Calculated properties

According to B2GP-PLYP-D3(BJ)//ωB97X-D3(BJ), the gas-phase dissociative ionization e⁻ + CoCp(NCMe) → Co(NCMe) + Cp⁺ + 2 e⁻ (NCMe: acetonitrile) (remark: not checked against measurements; a ground state's spin is unsure; spin-contaminated) has a thermochemical threshold energy at 0 K of 11.48 eV.
According to ωB97M-V//ωB97X-D3(BJ), the gas-phase ion-pair formation e⁻ + W(CO)5(PMe3) → W(CO)4(PMe3)⁻ + CO⁺ + e⁻ (remark: not checked against measurements) has a thermochemical threshold energy at 0 K of 14.63 eV.